At the rev-vdW-DF2 level, the band of the rock of CH3 bonded to C (mixed with the N-C stretch of CH2 bonded to C and N; C-C stretch of CH3 bonded to C; the 2nd highest in wavenumber of 3 such; one mode per cell) at the reacting site after the step O-H* + Hf(NEtMe)4 → O-Hf(NEtMe)3* + HNEtMe on alpha-cristobalite SiO2 (101) surface carrying 4.9 × 10¹⁴ single silanols/cm² (slab model with a cell area of 1.6 nm²) (remark: such values missed their lab check in r2SCAN+rVV10; the product may have lower forms) shows a harmonic frequency of 873 cm-1.